DFT results

DFT (PBEsol) predicts that TaW₆Al intermetallic (R-3m, no. 166) has a C33 of 458.2 GPa, a C44 of 93.70 GPa, a VRH Poisson's ratio of 0.326, a longitudinal sound velocity v_l (polycrystalline) of 4.932 km s⁻¹, a polycrystalline transverse sound velocity of 2.509 km s⁻¹ and an elastic Debye temperature θ_D of 333.9 K. DFT (PBEsol) predicts that Ti₄AuTl₃ intermetallic (P4/mmm, no. 123) has a C33 of 155.4 GPa, a C44 of 76.65 GPa, a VRH Poisson's ratio of 0.304, a longitudinal sound velocity v_l (polycrystalline) of 4.013 km s⁻¹, a polycrystalline transverse sound velocity of 2.128 km s⁻¹ and an elastic Debye temperature θ_D of 268.0 K. DFT-LDA gives cesium hexafluorobromate(V) (R-3m, no. 166) a C33 of 36.69 GPa, a C44 of 11.66 GPa, a VRH Poisson's ratio of 0.351, a longitudinal sound velocity v_l (polycrystalline) of 3.078 km s⁻¹, a polycrystalline transverse sound velocity of 1.474 km s⁻¹ and an elastic Debye temperature θ_D of 195.7 K. rVV10 gives COTe (R3m, no. 160) a C33 of 43.47 GPa, a C44 of 3.54 GPa and a VRH Poisson's ratio of 0.265. DFT (PBEsol) predicts that Ti4TaC5 (I4/m) (on the lattice of Zr4TaC5) has a C33 of 215.9 GPa, a C44 of 150.3 GPa, a VRH Poisson's ratio of 0.122, a longitudinal sound velocity v_l (polycrystalline) of 6.733 km s⁻¹, a polycrystalline transverse sound velocity of 4.417 km s⁻¹ and an elastic Debye temperature θ_D of 624.0 K. r2SCAN meta-GGA predicts that Ta₅Cr₄Mo intermetallic (P4/mmm, no. 123) has a C33 of 367.3 GPa, a C44 of 37.17 GPa, a VRH Poisson's ratio of 0.385, a longitudinal sound velocity v_l (polycrystalline) of 4.810 km s⁻¹, a polycrystalline transverse sound velocity of 2.080 km s⁻¹ and an elastic Debye temperature θ_D of 283.3 K. r2SCAN meta-GGA predicts that Sc₂AlCo₃ intermetallic (R-3m, no. 166) has a C33 of 221.3 GPa, a C44 of 41.19 GPa, a VRH Poisson's ratio of 0.334, a longitudinal sound velocity v_l (polycrystalline) of 6.173 km s⁻¹, a polycrystalline transverse sound velocity of 3.084 km s⁻¹ and an elastic Debye temperature θ_D of 427.8 K. r2SCAN meta-GGA gives MgHf₂B₆ (magnesium hafnium boride) (P6/mmm, no. 191) (on the lattice of MgTi2B6) a C33 of 603.6 GPa, a C44 of 282.6 GPa, a VRH Poisson's ratio of 0.171, a longitudinal sound velocity v_l (polycrystalline) of 8.641 km s⁻¹, a polycrystalline transverse sound velocity of 5.445 km s⁻¹ and an elastic Debye temperature θ_D of 864.5 K. r2SCAN meta-GGA predicts that paraelectric lithium metaniobate has a C33 of 283.0 GPa, a C44 of 112.9 GPa, a VRH Poisson's ratio of 0.235, a longitudinal sound velocity v_l (polycrystalline) of 8.005 km s⁻¹, a polycrystalline transverse sound velocity of 4.711 km s⁻¹ and an elastic Debye temperature θ_D of 707.2 K. In experiments on LiNbO3 (R3c), the longitudinal speed of sound is 6.57 km/s (acoustic velocity for backward Brillouin scattering) and the Debye temperature is 583 K (4 to 10 K, calorimetric, niobium-rich crystal, heat capacity). In experiments on LiNbO3 (trigonal, R3c), the Poisson's ratio is 0.261 (single crystal, 298 K, Hill average of single-crystal constants, adiabatic, ultrasonic pulse) and the transverse speed of sound is 3.777 km/s (single crystal, 293 K, Hill average of single-crystal constants, adiabatic, resonance). r2SCAN+rVV10 predicts that HfZrSnSe6 (P312) has a C33 of 31.82 GPa, a C44 of 8.33 GPa and a VRH Poisson's ratio of 0.253. rVV10 gives carbonyl sulphide (R3m, no. 160) a C33 of 38.35 GPa, a C44 of 2.62 GPa and a VRH Poisson's ratio of 0.286. r2SCAN meta-GGA gives InGa₂Al₃P₆ (indium gallium aluminum phosphide) (R3, no. 146) (on the lattice of InGa2Al3As6) a C33 of 128.4 GPa, a C44 of 38.82 GPa, a VRH Poisson's ratio of 0.157, a longitudinal sound velocity v_l (polycrystalline) of 6.045 km s⁻¹, a polycrystalline transverse sound velocity of 3.857 km s⁻¹ and an elastic Debye temperature θ_D of 439.5 K. DFT (PBEsol) predicts that Ba₂TaPt₄Si₃ (barium tantalum platinum silicide) (P-4m2, no. 115) has a C33 of 169.6 GPa, a C44 of 56.22 GPa, a VRH Poisson's ratio of 0.344, a longitudinal sound velocity v_l (polycrystalline) of 4.047 km s⁻¹, a polycrystalline transverse sound velocity of 1.973 km s⁻¹ and an elastic Debye temperature θ_D of 244.8 K. r2SCAN meta-GGA gives Lu₂ScInN (lutetium scandium indium nitride) (P4/mmm, no. 123) a C33 of 203.8 GPa, a C44 of 83.65 GPa, a VRH Poisson's ratio of 0.193, a longitudinal sound velocity v_l (polycrystalline) of 4.891 km s⁻¹, a polycrystalline transverse sound velocity of 3.018 km s⁻¹ and an elastic Debye temperature θ_D of 368.1 K. r2SCAN meta-GGA gives Ti4AlC2O (P-6m2) (on the lattice of Ti4GaC2O) a C33 of 379.2 GPa, a C44 of 133.3 GPa, a VRH Poisson's ratio of 0.198, a longitudinal sound velocity v_l (polycrystalline) of 9.140 km s⁻¹, a polycrystalline transverse sound velocity of 5.610 km s⁻¹ and an elastic Debye temperature θ_D of 810.9 K. r2SCAN meta-GGA gives yttrium titanium tantalum oxide (P-31c, no. 163) a C33 of 192.5 GPa, a C44 of 82.04 GPa, a VRH Poisson's ratio of 0.297, a longitudinal sound velocity v_l (polycrystalline) of 6.692 km s⁻¹, a polycrystalline transverse sound velocity of 3.596 km s⁻¹ and an elastic Debye temperature θ_D of 515.6 K. r2SCAN meta-GGA predicts that WPt6Ga (P4/mmm) has a C33 of 347.3 GPa, a C44 of 88.28 GPa, a VRH Poisson's ratio of 0.352, a longitudinal sound velocity v_l (polycrystalline) of 4.389 km s⁻¹, a polycrystalline transverse sound velocity of 2.098 km s⁻¹ and an elastic Debye temperature θ_D of 283.4 K. HSE06 hybrid DFT gives Pt₂Ag₃ intermetallic (I4/mmm, no. 139) a C33 of 179.0 GPa, a C44 of 56.80 GPa, a VRH Poisson's ratio of 0.362, a longitudinal sound velocity v_l (polycrystalline) of 3.751 km s⁻¹, a polycrystalline transverse sound velocity of 1.746 km s⁻¹ and an elastic Debye temperature θ_D of 230.2 K. DFT (PBEsol) predicts that NbRh₃ intermetallic (P6₃/mmc, no. 194) has a C33 of 541.9 GPa, a C44 of 127.7 GPa, a VRH Poisson's ratio of 0.276, a longitudinal sound velocity v_l (polycrystalline) of 6.401 km s⁻¹, a polycrystalline transverse sound velocity of 3.560 km s⁻¹ and an elastic Debye temperature θ_D of 487.2 K. DFT (PBEsol) gives Sr₄ZnCdGe₄O₂S₁₂ (P-4, no. 81) a C33 of 81.37 GPa, a C44 of 18.25 GPa, a VRH Poisson's ratio of 0.302, a longitudinal sound velocity v_l (polycrystalline) of 4.489 km s⁻¹, a polycrystalline transverse sound velocity of 2.393 km s⁻¹ and an elastic Debye temperature θ_D of 279.9 K. r2SCAN meta-GGA predicts that Cu₂PtAl₃ intermetallic (P4/mmm, no. 123) has a C33 of 249.4 GPa, a C44 of 104.8 GPa and a VRH Poisson's ratio of 0.363. DFT (PBEsol) gives Hf₃Zr₃GeSi₂ (P-62m, no. 189) a C33 of 193.2 GPa, a C44 of 90.73 GPa, a VRH Poisson's ratio of 0.272, a longitudinal sound velocity v_l (polycrystalline) of 5.121 km s⁻¹, a polycrystalline transverse sound velocity of 2.868 km s⁻¹ and an elastic Debye temperature θ_D of 355.6 K. DFT (PBEsol) predicts that CsGeBiBr₆ (P312, no. 149) has a C33 of 10.63 GPa, a C44 of 4.82 GPa, a VRH Poisson's ratio of 0.357, a longitudinal sound velocity v_l (polycrystalline) of 1.991 km s⁻¹, a polycrystalline transverse sound velocity of 0.939 km s⁻¹ and an elastic Debye temperature θ_D of 91.48 K. rev-vdW-DF2 gives BaSrSbCl (R3m, no. 160) a C33 of 25.55 GPa, a C44 of 15.97 GPa, a VRH Poisson's ratio of 0.271, a longitudinal sound velocity v_l (polycrystalline) of 3.107 km s⁻¹, a polycrystalline transverse sound velocity of 1.741 km s⁻¹ and an elastic Debye temperature θ_D of 172.0 K.